crystal  symmetry  theory  result
La2SiO4I2  P-1, #2  r2SCAN+rVV10  electron effective mass m* 12.00 mₑ
Na3AlH6  P21/c, #14  r2SCAN  electric field gradient Vzz at Al -0.28 ×10²¹ V/m²; ηQ(Al) 0.97; absolute value of the nuclear quadrupole coupling constant of aluminum 0.977 MHz; highest nuclear quadrupole resonance frequency of aluminum 0.260 MHz
Ag2GaGeS4  I-4  r2SCAN  Ag 4d orbital occupancy per atom 9.8; EF-referenced center of mass of the occupied Ag 4d partial DOS -4.17 eV; Ga 4s orbital occupancy per atom 1.0; EF-referenced center of mass of the occupied Ga 4s partial DOS -9.30 eV; Ga 4p orbital occupancy per atom 1.7; Ge 4s orbital occupancy per atom 1.6
Ba4Si3Br2  P21/c  r2SCAN+rVV10 shifted to the HSE06 gap  calculated onset energy in excess of the band gap Eg 0.04 eV; threshold energy for direct absorption of 10 per micrometer 1.07 eV; 589 nm absorption coefficient due to k-conserving transitions 24 per μm; theoretical maximum power conversion efficiency of a 0.5 μm thick solar cell from direct absorption 22.5 %
Sr2Ca2Sb2S  I4/mmm, #139  r2SCAN+rVV10  valence-band hole effective mass within the ab plane 1.3 mₑ; effective mass of holes in the c direction 0.23 mₑ
Sr6MgW4O18  P1, #1  r2SCAN  r2SCAN gap without SOC 1.13 eV
Pd8GaSb2  C2/m, #12  r2SCAN  calculated band gap 0.00 eV
Ba5Bi3F  I4/mcm, #140  r2SCAN+rVV10  electric field gradient Vzz at F 0.082 ×10²¹ V/m²; ηQ(F) 0.00
Sc6SnSb2Se3  C2/m, #12  r2SCAN  calculated band gap 0.00 eV
MoTe2  P-6m2  r2SCAN+SOC  VB spin splitting 60 meV; spin splitting of the conduction band 12 meV
HfZrAg6  Pmm2, #25  r2SCAN  enthalpy of formation 0.00 eV atom⁻¹
Ca2VN3  C2/c, #15  r2SCAN  energy above the convex hull 0.0 meV per atom; E_coh per atom 5.28 eV atom⁻¹; ρ 3.43 g/cm^3